Calculated properties

Q: What does r2SCAN ΔSCF on r2SCAN+rVV10 geometries give for a C atom (in C4H11O3Si; bonded to 3 H and C; one of 2 alike) of the adsorbed product of the step O-Si(OEt)3* + H2O → O-Si(OH)(OEt)2* + EtOH (earlier: Si(OEt)4 binds at O-H and loses OEt as EtOH) on amorphous SiO2 with 4.1 OH groups/nm² (at a coverage of 0.69/nm²) (remark: its lab check passed, but had no case like this; one small patch, and a learned potential made the glass; the surface is metastable, as it has a lower form; the product may have lower forms)?
A: The C 1s XPS peak position on a binding-energy scale zeroed at the adsorbate-free surface's vacuum level and calibrated with one measured line is 290.51 eV.

Q: What does ωB97M-V/SMD//B3LYP-D4 give for intermediate IM2 in the Si-Sn bond-breaking reaction of HF2⁻(aq) with the SiGeSn model cluster SiF3-SnH3 (3 further explicit waters, etchant at 1 mol/L, associative path; at this point: adduct)?
A: The Wiberg bond index (WBI) for the Si-Sn bond to the departing group is 0.72, the intrinsic atomic orbital partial charge on the central silicon atom is 1.74 e and the leaving-tin IAO charge is 0.20 e.

Q: What does ωB97M-V/SMD//B3LYP-D4 with 12 explicit outer waters give for [Al(C2H4NO2)2(H2O)2]+ in water (octahedral, singlet, ligand bound by 2 amine N and 2 carboxyl O; ligand, in any protonation state: glycinate)?
A: The Σq_IAO(outer H2O) is 0.35 e.

Task: estimate the scalar-relativistic LDA result for an isolated pair of neutral Si and Ni atoms (lowest electronic state found, classical scattering by the repulsive part of the potential, by centre-of-mass energy) (remark: not checked against measurements).
Answer: momentum-transfer cross section at 100 eV 2.76 Å², momentum-transfer cross section at 300 eV 1.72 Å², momentum-transfer cross section at 1000 eV 0.858 Å² and momentum-transfer cross section at 3000 eV 0.398 Å²

Q: What does r2SCAN give for tetragonal (P42/nmc) ZrO2 with La on 6.25% of the cation sites, compensating vacancies on 1.56% of the O sites and uncompensated vacancies on 1.56% of the O sites (stress-free, one quasi-random Zr30La2O62 cell) (remark: not checked against measurements)?
A: The mean high-frequency relative permittivity is 5.20.

Q: What does HSE06 give for an O vacancy near the interface of amorphous La2O3 on amorphous HfO2 (3.5 Å into the amorphous La2O3 from interface 2, at a site bonded to 4 La, Fermi level at the VBM of amorphous La2O3, against O2 molecules) (remark: one site in one model; a nearby site is lower; a lower state of another sort isn't counted; not converged with the cell's size; a lower structure may be missing; not checked against measurements)?
A: The E_f (q = +2) is -1.25 eV.

Task: estimate the RPBE//rev-vdW-DF2 result for CH3NCH2* → CH2NCH2* + H* on Ir(111) (remark: not checked against measurements).
Answer: reaction energy with each species adsorbed separately 0.31 eV

Task: estimate the r2SCAN+rVV10 result for the reaction Si-C + H2O → Si-OH + H-C of one molecule with one Si-C bond in Si40O40N18C10H14 model of amorphous SiOCN with 11 at.% hydrogen (at one 1.86 Å bond picked as typical, with the attacked Si bonded to 2 O, 1 N and 1 C, and the leaving C to 2 H and 2 Si at angles of 109°, 110° and 112° to the bond, with the molecule beside it, before it reacts) (remark: the glass is a bond-switching model).
Answer: net charge on the attacked Si by Bader partitioning 3.12 e, leaving C Bader charge -1.47 e, Bader charge of the molecule-derived O -1.30 e and Bader effective charge of the H atom that undergoes transfer 0.64 e